Computed values

r2SCAN molecular dynamics gives the recoil ejection of HfCl from the surface of chlorinated monoclinic HfO2(-111), with 2.3 terminal Cl and 6.9 bridging Cl per nm² (kick along the outward normal to the group HfCl as a whole, which has 5 Hf-O and 1 Hf-Cl bonds to the surface and whose Hf lies 2.30 Å below the highest atom, 1.31 nm² cell at 0 K, one trajectory after a recoil of 22.82 eV, the departing fragment being the kicked atoms with any ligands that hung on them, less any that have broken away) a kinetic energy associated with the fragment's normal velocity at 109.73 fs of 3.70 eV, a kinetic energy associated with the fragment's normal velocity at 139.9 fs of 2.77 eV, a kinetic energy associated with the fragment's normal velocity at 172.9 fs of 2.27 eV, a kinetic energy associated with the fragment's normal velocity at 211.9 fs of 1.59 eV, a kinetic energy associated with the fragment's normal velocity at 259.9 fs of 1.07 eV and a kinetic energy associated with the fragment's normal velocity at 307.9 fs of 1.27 eV.

r2SCAN+rVV10 gives the band of the antisymmetric deformation of CH3 bonded to N (the lower in wavenumber of 2 such; 2 modes per cell) at the reacting site after the step SiMe3* → SiMe2* + Me* (earlier: SiMe3(NMe2) dissociates at its bond to NMe2) on clean Ru(0001) surface (supercell cross-section 1.0 nm²) (remark: not checked against measurements; the product may have lower forms) an out-of-plane IR intensity per cell of 0.3 km/mol.

DFT (r2SCAN) predicts that Hf_Al–H_i in AlN (aluminum nitride) (q = -1, point group C1) has a mean separation of the defect's hydrogen atom from 2 neighbouring aluminum atoms of 1.797 Å and a total spin magnetic moment of 1 μB.

rev-vdW-DF2 with HSE06 band edges gives Ca_Bi in BiSbTe3 in P2/m (ordered alloy, chemical potentials referenced to the elemental phases) (remark: an unsure finite-size correction; not checked against measurements) a defect formation energy with E_F halfway between the VBM and CBM of -2.60 eV and a most stable charge state with the Fermi level at midgap of -1 e.

DFT (r2SCAN) gives CuAl2 (copper dialuminide) in I4/mcm (C16, [11-1](011) shear, all other σ_ij = 0) a length of the most stretched Cu–Al bond at 28% shear strain of 3.298 Å.

r2SCAN ΔSCF on HSE06 geometries predicts that a Si atom (bonded to 2 O at 1.64 to 1.69 Å, 1 C at 1.86 Å and 1 Si at 2.48 Å; 1.5 Å from the defect's centre; 0.6 Å into the amorphous SiO2 from the interface) at an O vacancy (charge 0; 1.7 Å into the amorphous SiO2 from the interface) in a stack of 4H-SiC(11-20)/SiO2 interface structure (remark: atoms' shifts narrowly missed their lab check; one small model of the interface; the frozen core made Si's shifts 12% too large in test molecules; includes this model's interface dipole) has a Si 2p core-level shift (CLS) referenced to the average binding energy inside the 4H-SiC with the defect absent of 0.90 eV.

DFT (r2SCAN) gives vacancy-mediated migration of Li in Nb2N (diniobium nitride) in P-31m (occupying the Nb lattice site, associated with a missing Nb atom) (remark: not checked against measurements; activation energies built on it missed their lab check) a migration barrier within the (001) plane of 3.16 eV, an upper limit on the migration energy for diffusion in all three dimensions of 3.65 eV and a highest saddle-point energy for solute jumps, relative to the most stable solute–vacancy pair of 1.45 eV.

PBEsol ΔSCF on r2SCAN+rVV10 geometries predicts that a Mo atom (bonded to 6 C) of intact adsorbed Mo(CO)6 on hydroxylated wurtzite ZnO(0001), with 5.6 bridging OH per nm² (coverage 0.92 per nm²) (remark: not checked against measurements; the slab has an unscreened polarization field; a bond of the surface opens; less sure for a transition metal in a compound) has a Mo 3d5/2 XPS binding-energy shift relative to Mo bonded to 6 C in gas-phase molybdenum hexacarbonyl of -3.80 eV.

DFT (r2SCAN) predicts that an O atom (bonded to 3 In; 3.94 Å from the defect) at interstitial H (charge -1; as H on metal; nearest metals In at 1.9 Å, In at 2.2 Å, Ga at 2.8 Å, Zn at 2.9 Å and In at 2.9 Å) in amorphous In-Ga-Zn-O (In:Ga:Zn = 3:1:1) (remark: not checked against measurements; a learned potential made the glass; usually not the lowest form at this charge; without the cell's charged background, about 0.2 eV higher per unit of positive charge; with the core hole its sign may differ) has an O 1s binding energy shift in the initial-state approximation, relative to the O mean in the pristine film of -0.74 eV and an O 1s BE shift (initial state only, same atom, defective minus pristine) of -0.19 eV.

rev-vdW-DF2 predicts that MoI4(ads) → MoI3(ads) + I(ads) on Mo3Si(110) (Si termination, Si precoverage 8.9 nm⁻²) (cell cross-section 1.35 nm^2) has a transition-state Mo–I bond length for the bond being broken of 3.73 Å, a modulus of the imaginary harmonic frequency of the transition structure on a rigid slab of 18 cm-1, a q_Bader(ads) at the TS of -0.68 e and a zero-point energy correction to the forward activation energy of 0.00 eV.

rev-vdW-DF2 predicts that atomic P adsorbed on Si-terminated Mo5Si3(110) has a nearest surface Si distance from adsorbate P of 2.32 Å and a nearest surface Mo distance from adsorbate P of 2.42 Å.

RPBE//rev-vdW-DF2 predicts that the reaction Co(acac)3* → Co(acac)2* + acac* on Si-terminated CoSi2(111) precovered with 2.0 acac per nm² (1.49 nm² cell, acac: acetylacetonate) (remark: the surface itself rearranges; a lower path may have been missed; DFT didn't follow the whole path) has an E_a,app (from the gas-phase reactant) of 4.13 eV.

DFT-PBEsol gives manganese cluster (n = 4) on a bare theta-phase TaN(0001) substrate with an tantalum-terminated surface (lowest-lying isomer found, unreacted with the support) (remark: the same calculation in r2SCAN+rVV10 missed its lab check) an island binding energy per atom with respect to well-separated adatoms (> 0 if bound) of 0.32 eV, an energy cost of splitting off one atom as an isolated adatom of 0.34 eV, an E_b/n relative to isolated gas-phase atoms (positive = bound) of 4.08 eV and a splitting energy into 2-atom + 2-atom adsorbed clusters of 0.50 eV.

hybrid DFT (HSE06) gives Ni on Ti's site in anatase TiO2 in I41/amd (charge +1, spin 1/2, about Cs symmetry, nucleus: Ti with 6 O at 1.87 to 2.39 Å, 2.39 Å from the atom with the most spin) (remark: hardly checked against measurements for such a metal; a lower, rearranged state exists) a principal value of A(⁴⁷Ti) with the smallest magnitude of 1.26 MHz, a ⁴⁷Ti hyperfine matrix eigenvalue with the second-largest absolute value of 1.26 MHz, a largest-magnitude principal value of the ⁴⁷Ti hyperfine tensor of 1.33 MHz and a core spin-polarisation contribution to the ⁴⁷Ti Fermi contact term of -0.32 MHz.

PBE0-D3(BJ)/SMD//B3LYP-D4 gives the aqueous reaction Si(NH2)(OH)2-NHSiH3 + H2F3⁻ (Si–N scission, SiN_x cluster model) (associative pathway, 3 additional explicit waters, etchant concentration 1 mol/L) (remark: this method missed its lab check) a Gibbs free energy of the product complex relative to the separated reactants at 25 °C of -70.8 kJ/mol.

RPBE on rescaled r2SCAN geometries predicts that interstitial F in V2N in P-31m (under 1 bar each of HF and H2, if no compound forms) (remark: not checked against measurements) has a log₁₀ c_eq (dissolved F atoms per host atom, T = 100 °C) of -42.8, a log₁₀ c_eq (dissolved F atoms per host atom, T = 400 °C) of -26.1 and a log₁₀ c_eq (dissolved F atoms per host atom, T = 800 °C) of -18.3.